hydroxylated α-cristobalite SiO2(101) (single silanols, 4.9 OH/nm²), band of the twist of CH2 bonded to two C (mixed with the rock of CH3 bonded to C; one mode per cell) at the reacting site before the step O-Ru(EtCp)* + N2H4 → O-Ru(NHNH2)* + EtCpH (earlier: Ru(EtCp)(dmpd) binds at O-H and loses dmpd as Hdmpd; dmpd = 2,4-dimethylpentadienyl), supercell cross-section 1.6 nm²
functional: rev-vdW-DF2
remark: not checked against measurements
IIR per cell (E ⊥ surface): 0.0 km/mol

bare Si(001)-2×1, band of the bend of H bonded to Si and Sn (the lower in wavenumber of 2 such; one mode per cell) at the reacting site after the step SnH4(g) → SnH3* + H* (at neighbouring atoms of two dimers in one row (bare Si and bare Ge)), supercell cross-section 2.4 nm²
functional: rev-vdW-DF2
remark: not checked against measurements; the product may have lower forms; less sure, as it couples to atoms that were held
IIR per cell (E ⊥ surface): 1.4 km/mol